| Formula | Case | Functional | Remark | Result |
|---|---|---|---|---|
| In-Ga-Zn oxide (amorphous, 2:3:1 metal atomic ratio) | O atom (bonded to 2 In and 1 Zn; 2.89 Å from the defect) at an O vacancy holding one H (charge +1; as H on metal; the missing O was bonded to 2 Ga and 1 Zn; nearest metals Ga at 1.7 Å, Zn at 2.2 Å, Ga at 2.2 Å, Zn at 2.8 Å and Ga at 3.2 Å) | r2SCAN meta-GGA | such values missed their lab check; a learned potential made the glass; includes a lasting rearrangement of the glass | ¹⁷O quadrupole coupling constant (C_Q) 6.41 MHz; η<sub>Q</sub> 0.53 |
| beryllium-doped ZnO, hexagonal BN-like polymorph with planarity enforced, 25% cation-site doping | -2% biaxial strain relative to the wurtzite phase's (0001) plane, one Zn<sub>36</sub>Be<sub>12</sub>O<sub>48</sub> SQS cell | DFT-LDA | not checked against measurements | lattice parameter a 2.993 angstrom; c-axis lattice constant 5.401 angstrom |
| N on O's site near the interface of amorphous Al2O3 on amorphous InGa3Zn2O8 | 6.3 Å into the amorphous InGa3Zn2O8 from interface 1 | HISS | one site in one model; one charge is only metastable; includes a wider rearrangement of the stack; an unsure charge correction; its depth differs with its charge; the same calculation in HSE06 missed its lab check | +3/+2 trap level above the valence band edge of amorphous InGa<sub>3</sub>Zn<sub>2</sub>O<sub>8</sub> 4.94 eV |
| Nb_i in amorphous Ta<sub>4</sub>N | initially placed in the largest voids and relaxed, averaged over sites | r2SCAN meta-GGA | not checked against measurements; a learned potential made the glass | solution energy relative to bulk Nb 0.07 eV |
| splitting of surface-bound AlH(CH<sub>3</sub>)<sub>2</sub> into surface-bound Al(CH<sub>3</sub>)<sub>2</sub> and H on the Al/Ir-terminated (110) face of IrAl already carrying 2.9 PF<sub>3</sub> adsorbates per square nanometer | supercell area of 1.02 nm² | rev-vdW-DF2 | this method missed its lab check on clean surfaces' barriers; no saddle, as the path falls straight to the products | top of the proposed energy profile, with the gas-phase reactant as the zero of energy -2.49 eV |
| gaseous CHClI | name: chloroiodomethyl radical | binary-encounter-Bethe (BEB) theory on G0W0 levels//ωB97X-D3(BJ) | not checked against measurements | total cross section for ionization by electron impact at 10 eV 0.178 Å²; total cross section for ionization by electron impact at 12 eV 0.945 Å²; total cross section for ionization by electron impact at 15 eV 2.63 Å²; total cross section for ionization by electron impact at 20 eV 5.34 Å²; total cross section for ionization by electron impact at 30 eV 8.76 Å²; total cross section for ionization by electron impact at 50 eV 11.1 Å² |
| an O vacancy in amorphous Sn-Zn oxide (Sn:Zn = 2:1) | mean over sites | HSE06 hybrid DFT | a learned potential made the glass; not checked against measurements; the RPA puts such levels lower in energy; some of its traps are shallow in r2SCAN, and may ionise in a larger cell | charge-state transition level (+2/0) under the CBM -0.43 eV; +2/0 defect level depth below the conduction band edge (positive = below E<sub>C</sub>), after any hop to a lower-energy site in each charge state -0.61 eV; E<sub>CBM</sub> − E(+2/0) with both charge states at the same site -0.14 eV |
| hydroxylated β-Ga<sub>2</sub>O<sub>3</sub>(010) surface with 5.8 terminal and 5.8 bridging OH groups per nm² | surface O atom (bonded to 2 Ga, and to Al of the adsorbate; 1.8 Å below the adsorbate-free surface's top heavy atom) beside the adsorbed product of the step O-H* + AlCl3 → O-AlCl2* + HCl, surface concentration Γ = 0.73 nm⁻² | r2SCAN+rVV10 | the product may have lower forms | smallest bonded O–Ga distance 1.81 angstrom; longest O–Ga bond 1.93 angstrom; O–Al(ads) bond length 1.82 angstrom |